Computed values

Formula & Space group & System & Functional & Remark & Result \\
\hline
clean tantalum (110) surface & - & ordered monolayer of the carboxylic acid C19H38O2 (R-COOH → RCOO* + ½ H2, R = octadecyl) & r²SCAN+rVV10 on rev-vdW-DF2 geometries & this kind of calculation missed its lab check; at one density or more, a carboxylate has bent over, and binds through its carbon too & optimal packing density among 3.72, 4.35 and 5.21 (lowest energy per molecule) 3.72 molecules/nm² \\
near-interfacial V_O defect with one S atom added, a-ZrO2 on a-Al2O3 & - & at a depth of 0.1 Å in amorphous Al2O3 from interface 1 & HSE & one site in one model; a metastable level; includes a wider rearrangement of the stack; an unsure charge correction; this method missed its lab check & (+4/+3) charge transition level above the VBM of amorphous ZrO2 2.41 eV; (+3/+2) charge transition level above the VBM of amorphous ZrO2 1.45 eV \\
In-Ga-O in the amorphous phase (In:Ga at. ratio 2:1) & - & O atom (bonded to 2 In and 2 Ga; 2.72 Å from the defect) at an O vacancy (charge 0; the missing O was bonded to 2 In and 2 Ga; nearest metals Ga at 1.6 Å, In at 2.1 Å, Ga at 2.2 Å, In at 2.4 Å and Ga at 3.4 Å) & HSE06 on r²SCAN geometries & such values missed their lab check; a learned potential made the glass; the structure isn't a minimum in HSE06 & ¹⁷O QCC (C_Q) 4.65 MHz \\
wurtzite Al0.75Sc0.25N with C on 4.17% of the anion sites and O on 4.17% of the anion sites & - & stress-free, one quasi-random Al36Sc12C2N44O2 cell, uniform polarization reversal through the layered hexagonal structure & r²SCAN+rVV10 & - & mean anion displacement relative to the cations 1.026 Å; mean effective charge of an anion over its switching displacement -3.00 e \\
otherwise H-passivated (110) surface of Si & - & band of the Si-H stretch of SiH bonded to three Si (4 modes per cell) at the reacting site after the step SiCl4(g) → SiCl3* + Cl* (at two bonded surface atoms (bare Si and bare Si)), A_cell = 1.3 nm² & r²SCAN+rVV10 & the product may have lower forms & intensity-weighted band center in the harmonic approximation 2192 cm^-1; ν_anh (Morse estimate) 2114 cm^-1; harmonic frequency with H replaced by D 1576 cm^-1 \\
cubic Y2O3 & Ia-3 & Ni on Y's site, on the Y site with 6 O neighbours at a mean 2.28 Å, net spin 2 μB at charge -1 and 1 μB at charge -2, in a metastable form at charge -1 & HSE & - & offset ΔQ of the potential energy curve minima for charge states -1 and -2 6.24 amu^½ Å; maximum ionic displacement between the -1 and -2 charge states 0.75 Å \\
scission of surface-bound CCCHO into surface-bound HCO and C2 on Ir(100) & - & - & rev-vdW-DF2 & not checked against measurements & reaction energy for separately adsorbed reactants and products 0.11 eV \\
the aqueous cleavage of the Si-O bond of Si(OH)2F-OSiH3 (a cluster model of SiO2) by HF2⁻ & - & 4 further explicit waters, etchant at 1 mol/L, associative path & LC-ωPBE-D3(BJ)/SMD//B3LYP-D4 & this method missed its lab check & Gibbs energy of activation at 25 °C taken as the largest increase from the reactants or any preceding minimum 37.2 kJ/mol; log10 of the reaction rate per bond in 1/s from the Eyring equation at 25 °C with 1 M etchant 6.3 \\
Fe & #229 & Cl–vacancy complex, ferromagnetic state & PBEsol on rescaled RPBE geometries & not checked against measurements; the small cell strains the interstitial, raising its energy & base-10 logarithm of the number of vacancies per host atom needed to bind half of the chlorine atoms at 100 °C -66.0; base-10 logarithm of the number of vacancies per host atom needed to bind half of the chlorine atoms at 400 °C -37.3; base-10 logarithm of the number of vacancies per host atom needed to bind half of the chlorine atoms at 800 °C -24.0 \\
reaction [Hg(C3H3O4)(OH)(H2O)2] + C3H2O4²⁻ ⇌ [Hg(C3H2O4)2(H2O)]²⁻ + 2 H2O in aqueous solution & - & ligand, in any protonation state: malonate & DLPNO-CCSD(T)/CBS//B3LYP-D4 plus ωB97M-V/SMD solvation with no outer waters & the same calculation in ωB97M-V/SMD missed its lab check; the method's mean absolute error on like measurements is 9.5 log units & log10 of the association constant at 25 °C 7.2 \\
Se-substituted polar orthorhombic HfO2 (Pca2_1) with Se on 3.12% of the anion sites & - & Hf32O62Se2 cell at its equilibrium lattice parameters & r²SCAN+rVV10 & - & volume per cation 33.82 Å³; mean anion polar displacement (fluorite reference) 0.335 Å \\
amorphous As2Se3 & - & reaction As-Se + HCl → As-Cl + H-Se of one molecule with one As-Se bond, mean over 3 typical bonds & r²SCAN on r²SCAN+rVV10 geometries & barely checked against measurements; a learned potential made the glass; probably about 0.2 eV too low, to judge by coupled cluster on molecules; many such bonds gave no path; at some sites a higher saddle may lie on the way & E_TS − E(lowest state of the molecule beside the bond) 0.58 eV \\
Pca2_1 HfO2 (101) slab in vacuum (8 cation layers) & - & polarization along c, +P face with 1 extra O²⁻ and −P face short of 1 O²⁻, per 36 Å² surface cell & r²SCAN+rVV10 & not checked against measurements; the bare film is only metastable & Δ(E_vac − E_VBM) relative to the bare film (bulk VBM, mean of the two faces) -0.66 eV \\
individual O atom on an uncovered ZrN(100) substrate & - & - & r²SCAN+rVV10 & the program warned about an electronic state & nearest-neighbor Zr distance at the saddle point of the minimum-barrier hop 1.84 Å; Δz from the clean surface's topmost atom, at the saddle point of the hop with the lowest activation energy 1.84 Å; q_Bader(TS), lowest-barrier hop -1.18 e; abs(m_s) of the adatom from Hirshfeld partitioning, saddle point of the lowest-barrier hop 0.00 μ_B \\
substitutional Ge on the Si site near the Si3N4 surface covered with SiO2 & - & 0.9 Å into the amorphous SiO2 from interface 2, at a site bonded to 1 N + 3 O, Fermi level at the VBM of amorphous Si3N4, against Ge and Si & r²SCAN & one site in one model; not checked against measurements & defect formation energy in charge state 0 3.35 eV; defect formation energy in charge state -1 5.87 eV; defect formation energy in charge state -2 8.33 eV \\
aqueous cleavage of the Si-O bond of Si-OH at a bridgehead of the cage Si(OSiH2O)3SiH (a cluster model of SiO2) by OH⁻ & - & explicit solvation by 3 further H2O, 1 mol dm⁻³ etchant, by an associative mechanism & ωB97M-V/SMD//B3LYP-D4 & this method missed its lab check & Gibbs energy of activation at 25 °C taken as the largest increase from the reactants or any preceding minimum 69.5 kJ/mol; log10 of the reaction rate per bond in 1/s from the Eyring equation at 25 °C with 1 M etchant 0.6; log_10 of the second-order transition-state theory rate constant per bond in M⁻¹ s⁻¹ (25 °C, dilute limit) 3.7 \\
hydroxylated (-111) surface of monoclinic ZrO2 with 4.5 bridging OH groups per nm² & - & band of the Hf-O stretch of O bonded to Hf and Zr (one mode per cell) at the reacting site before the step O-H* + O-HfCl3* → (O)2HfCl2* + HCl (earlier: HfCl4 binds at O-H and loses Cl as HCl), A_cell = 1.3 nm² & r²SCAN+rVV10 & not checked against measurements & infrared intensity per cell for polarization perpendicular to the surface 53 km/mol \\
rutile SnO2 & P42/mnm & Re on Sn's site, net spin 1 μB at charge +2 and 2 μB at charge +1 & HISS + one-dimensional multiphonon theory with HSE06 coupling & depends on where the coupling is taken; such values missed their lab check badly, and real capture can be far faster & direct multiphonon-emission cross section for valence-band hole capture at 300 K, q = +1 1.7e-21 cm² \\
sphalerite-type GaN with Be and Sn occupying 4.17% and 4.17% of the cation sublattice, respectively & - & σ = 0, single SQS configuration, Ga44Be2Sn2N48 & HSE06 on r²SCAN+rVV10 geometries & not checked against measurements & highest occupied level relative to that of the wurtzite phase, aligned at the anions 0.03 eV; lowest unoccupied level relative to that of the wurtzite phase, aligned at the anions -0.22 eV \\
F at the Σ75 (3 -4 0)/(2 -11 10) 52.2° asymmetric GB in CsCl-type RuAl & - & lowest-energy solute arrangement identified, 3.0 per nm² & r²SCAN & not checked against measurements; the solute changed the boundary's structure; counted from an added atom in the bulk, though it's lower there on a host's site & segregation energy from an interstitial site in bulk RuAl (negative if bound) (mean per solute atom) -3.79 eV \\
a shorted capacitor of polar (Pca21) Hf0.5Zr0.5O2 (001) between RuAl(110) electrodes & - & 8 cation planes thick, ordered alloy, CsCl-type RuAl strained to fit the film, abrupt single-domain model, polarization counted from cubic fluorite, with 1/2 O removed and 1/2 F added for each outermost cation at its top interface, polarized away from the top interface & RPBE on r²SCAN+rVV10 geometries & the same calculation in HSE06 missed its lab check & n-type SBH (polarization away from the interface) 1.34 eV; electron Schottky barrier height with polarization pointing toward the interface 1.52 eV; hole injection barrier at the electrode from which the polarization points away 2.82 eV; φ_Bp at the interface where P points from the film into the electrode 2.64 eV \\
zinc blende GaP & #216 & Zr on the Ga site (ZrGa), charge -1, spin 1, about Td symmetry, nucleus: Ga with 4 P at 2.35 to 2.36 Å, 7.72 Å from the atom with the most spin, mean of 12 alike & HSE & - & atomic spin population (Voronoi partitioning) 0.003 electrons \\
In-Ga-O in the amorphous phase (In:Ga at. ratio 3:1) & - & Ga atom (bonded to 5 O; 2.40 Å from the defect) at interstitial H (charge +1; as a hydroxyl; nearest metals Ga at 2.4 Å, In at 2.6 Å, In at 2.7 Å, In at 2.9 Å and In at 3.1 Å) & r²SCAN & such values missed their lab check; a learned potential made the glass & C_Q (e²qQ/h) of ⁷¹Ga 14.6 MHz; η_Q 0.41 \\
amorphous Ga-Zn oxide (Ga:Zn = 1:5) & - & O atom (bonded to 1 Ga and 3 Zn; 3.39 Å from the defect) at interstitial H (charge -1; as a hydroxyl; nearest metals Ga at 2.3 Å, Zn at 2.6 Å, Zn at 2.7 Å, Ga at 2.7 Å and Ga at 3.4 Å) & LAK on r²SCAN geometries & such values missed their lab check; a learned potential made the glass; metals trap two of the electrons, and in HSE06 such forms are almost never as stable as charge +1 & ¹⁷O QCC (C_Q) 1.74 MHz \\
vacancy-compensated Ga-doped Pca2₁ ZrO2, Ga on 12.5% of cation sites and vacancies on 3.12% of O sites & - & in-plane cell vectors of the polar phase's (111) plane scaled by +2% biaxial strain, own orientation of lowest energy, one special quasi-random Zr28Ga4O62 cell & r²SCAN+rVV10 & the best-oriented polar phase is strongly distorted & effective coordination number around Ga 4.9; d_mean(Ga), bond length 1.947 Å; effective coordination number around Zr 6.2; d_mean(Zr), bond length 2.133 Å; effective coordination number around O 3.1; d_mean(O), bond length 2.107 Å \\
near-interface Al_Ga plus F in an a-Al2O3/a-InGaZnO4 stack & - & at a depth of 0.4 Å in amorphous InGaZnO4 from interface 1 & HSE & one site in one model; includes a wider rearrangement of the stack; not checked against measurements & binding energy relative to interstitial F 6.3 Å into amorphous InGaZnO4, bound positive, Fermi level at the amorphous InGaZnO4 valence band edge 5.24 eV; binding energy of F relative to interstitial F at 6.3 Å into the amorphous InGaZnO4, positive for bound, E_F at the a-InGaZnO4 midgap 1.31 eV \\
4H-SiC & - & B–Ge defect pair (BC–GeSi), 4H polytype, charge 0, spin 1/2, on the hexagonal site of Si and the quasi-cubic site of C, about C1 symmetry, nucleus: Ge with 3 C at 1.94 to 1.99 Å and 1 B at 2.01 Å, part of the defect, 2.01 Å from the atom with the most spin & HSE & the isotropic part lacks core polarization & isotropic component of the germanium-73 hyperfine tensor -2.01 MHz; b(⁷³Ge) (hyperfine tensor with A∥ = a + 2b) -7.44 MHz \\
Pt ad-cluster of 5 atoms on Rh(111) & - & adsorption only, no surface reaction & GGA-PBEsol & the same calculation in r2SCAN+rVV10 missed its lab check; a larger cell may hold a lower, longer shape & E(heaped or upright) − E(flat-lying) 0.99 eV \\
IrSi & #62 & vacancy-mediated Zn diffusion, substitutional on the Si site, paired with a Si vacancy, b < a < c setting & r²SCAN & - & net Bader charge of the Zn atom in the transition state 0.45 e; transition-state zinc magnetic moment 0 μ_B; transition-state relaxation volume 0.3 Å³; minimum Zn-Si distance at the transition state 2.37 Å; minimum Zn-Ir distance at the transition state 2.46 Å \\
Ti in place of Al at the Al3Sc(111)/2L graphene coincidence interface & - & preferred site, 1 solute/0.87 nm², 3:16 surface cells, twisted by 30°, graphene strained by 1.8% and 1.8% in plane & r²SCAN+rVV10 & an idealized interface, with no sites tried inside the graphene & distance between the titanium solute and its closest aluminum neighbor 2.85 Å; distance between the titanium solute and its closest scandium neighbor 2.88 Å; Q_Bader(Ti solute) 0.68 e; atomic magnetic moment of the Ti solute, Hirshfeld partitioning 1.22 μ_B; Voronoi volume of the Ti solute 17.2 Å³ \\
ferroelectric LiNbO3 & R3c & interstitial F, with the pure elements as reservoirs & r²SCAN with HSE06 band edges & a lower state may be missing; not checked against measurements & midgap formation energy -0.35 eV; stable charge state q at midgap E_F -1 e \\
NiAl & #221 & ruthenium atoms randomly occupying nickel lattice sites, Ni-site fraction 6%, overall site fraction 2.8/100 & GGA-PBEsol & - & N(E_F) 0.43 states/(eV atom) \\